Simulation summary

Experimentally, unstrained TiO2 (phase not stated) has a band gap of 3.0 eV (298 K). TiO2 [Pbcn] (on the lattice of SnO2) was studied in r²SCAN0, where its calculated energy gap equals 4.55 eV.